formula  symmetry  theory  mean distance from Pd to its 12 nearest neighbours [Å]  mean distance from Cu to its 12 nearest neighbours [Å]
Ir4Cu5Pd  P2/m  r²SCAN  2.635  2.638